Calculated properties

[rev-vdW-DF2//r2SCAN+rVV10] GaMe3 adsorbed on amorphous SiO2 with 4.1 F per nm², intact molecule, surface coverage 0.69 nm^-2 (remark: not checked against measurements; one small patch, and a learned potential made the glass; the surface is metastable, as it has a lower form): E_ads (negative for stable adsorption) = -0.44 eV
[RPA@PBEsol//r2SCAN+rVV10] BCl3 adsorbed on the clean α-Al2O3(0001) surface, intact molecule, surface coverage 0.73 nm^-2 (remark: not checked against measurements; at best metastable, as a reacted form is lower in r2SCAN+rVV10; a bond of the surface opens): E_ads (negative for stable adsorption) = -1.74 eV
[rev-vdW-DF2//r2SCAN+rVV10] MeSH adsorbed on Si(100)-(2×1), with one OH and one H on each dimer, and every OH on the same side of the row, coverage 0.85 per nm², intact (remark: not checked against measurements): E_ads (negative for stable adsorption) = -0.51 eV
[vdW-DF2] SiH3(NiPr2) adsorption complex on clean Mo(110), intact molecule, surface coverage 0.89 nm^-2 (remark: the same calculation in r2SCAN+rVV10 missed its lab check; at best metastable, as a reacted form is lower in r2SCAN+rVV10): E_ads (negative for stable adsorption) = -1.40 eV
[RPA@PBEsol//r2SCAN+rVV10] SiMe3(NMe2) adsorbed on β-Si3N4(0001) with 6.0 OH and 6.0 NH per nm², coverage 0.67 per nm², intact (remark: not checked against measurements; the surface is metastable, as it has a lower form): E_ads (negative for stable adsorption) = -0.71 eV
[HSE06-D3//r2SCAN+rVV10] adsorbed SiF4 on hydroxylated hexagonal-phase La2O3(0001) with a hydroxyl density of 10.0 OH nm⁻², intact molecule, surface coverage 0.83 nm^-2 (remark: not checked against measurements; one of several forms of this termination; the surface is metastable, as it has a lower form; a bond of the surface opens): E_ads (negative for stable adsorption) = -2.51 eV
[rev-vdW-DF2//r2SCAN+rVV10] HNEtMe adsorbed on fluorinated monoclinic HfO2(-111), with 18.3 F per nm², intact molecule, surface coverage 0.76 nm^-2 (remark: not checked against measurements; the surface is metastable, as it has a lower form; a bond of the surface opens): E_ads (negative for stable adsorption) = -1.41 eV
[rev-vdW-DF2] tBuOH adsorbed on bare Ru(0001), coverage 0.99 per nm², intact (remark: the same calculation in r2SCAN+rVV10 missed its lab check): E_ads (negative for stable adsorption) = -0.89 eV
[rev-vdW-DF2] H2 on CO/Ir(111) at a precoverage of 5.8 CO/nm², periodic surface cell of 1.03 square nanometres (remark: this method missed its lab check on clean surfaces): adsorption energy (negative values indicate binding) = -0.08 eV, ΔΔE_ads vs. clean surface (positive = weaker binding) = -0.04 eV
[rev-vdW-DF2//r2SCAN+rVV10] TiCl4 on Si0.5Ge0.5(100)-(2×1):Cl, one Cl on every dimer atom, intact molecule, surface coverage 0.82 nm^-2 (remark: not checked against measurements; one random arrangement of the alloy): E_ads (negative for stable adsorption) = -0.27 eV
[HSE06-D3//r2SCAN+rVV10] SiMe3(NMe2) adsorbed on hydroxylated anatase TiO2(001), with 4.7 terminal OH per nm², intact molecule, surface coverage 0.78 nm^-2 (remark: not checked against measurements; the real surface's reconstruction is left out; at best metastable, as a reacted form is lower in r2SCAN+rVV10): E_ads (negative for stable adsorption) = -1.07 eV
[vdW-DF2] EtNH2 adsorbed on TiN(111), with a full layer of NH in the places of the next N, intact molecule, surface coverage 1.08 nm^-2 (remark: not checked against measurements; an idealized termination): E_ads (negative for stable adsorption) = -0.34 eV